Formula & Symmetry & System & Theory & Result \\
\hline
LaAgSnTe3 & Cmcm & - & r2SCAN+rVV10 & formation energy -0.83 eV/atom \\
trigonal LiGaZrCl6 & P-31c, #163 & - & r2SCAN+rVV10 & volume per atom 25.5 A^3/atom \\
LiBiOS & Pca21 & - & r2SCAN + SOC & spin splitting of the valence band 9 meV; spin-splitting energy ΔE (CB) 60 meV \\
orthorhombic K3Au2 & Immm, #71 & - & DFT (r2SCAN) & Fermi-level DOS including spin-orbit effects 0.35 per eV per atom \\
Na2SnHBr5 & Cmc21 & - & r2SCAN+rVV10 & H–Br nearest-neighbor distance 1.45 Å; Sn–Br nearest-neighbor distance 2.75 Å; Na–Br nearest-neighbor distance 2.93 Å \\
monoclinic Ba2SrCaS4 & P2/m, #10 & - & r2SCAN+rVV10 & Ca–S nearest-neighbor distance 2.95 Å; Sr–S nearest-neighbor distance 3.00 Å; Ba–S nearest-neighbor distance 3.12 Å \\
C14 SrMg2 & P63/mmc, #194 & - & DFT (r2SCAN) & lightness (L*) 87; a* coordinate in CIELAB color space 8; CIE b* 4; CIELAB chroma C* 9 \\
tetragonal HgInGaTe4 & I-4, #82 & - & r2SCAN+rVV10 & elastic stiffness C16 0.8 GPa \\
monoclinic TlBiCuCl6 & C2, #5 & - & hybrid DFT (HSE06) & theoretical VBM–CBM gap 2.19 eV \\
La2IrGa2 & C2/m & 193Ir Mössbauer spectrum & DFT (r2SCAN) & δIS (Ir, rel. to Ir metal) 1.59 mm/s \\
trigonal Rb2Ga2As2O7 & P-3m1, #164 & - & DFT (r2SCAN) & average electron effective mass 1.80 m_0 \\
hexagonal Ta4GeSiC2 & P-6m2, #187 & - & DFT (r2SCAN) & wavelength at the reflectance minimum 700 nm; reflectivity at the dip wavelength 53 % \\